{"compound": "Ca2SnSe3", "space_group": "P-3m1", "system": "(0001) surface, ending in half a plane of Sn over Se", "method": "r2SCAN+rVV10", "Δz of surface Sn (positive away from the slab center) [Å]": -0.41}
{"compound": "P1 S1 U1 (100) surface", "space_group": "P4/nmm", "system": "top layer half a plane of P1 S1 U1, then P1 S1 U1", "method": "DFT-r2SCAN", "work function Φ [eV]": 3.83}
{"compound": "F5 N2 Sb1 (001) surface", "space_group": "Immm", "system": "top layer 2 F, then SbN2F, from the bulk band edges", "method": "r2SCAN+rVV10", "electron affinity χ [eV]": 5.61}
{"compound": "trirutile NiSb2O6 (100) surface", "system": "top layer 3 O, then NiSb2", "method": "r2SCAN+U", "sphere-integrated magnetic moment of the topmost nickel atoms [μ_B]": 1.70}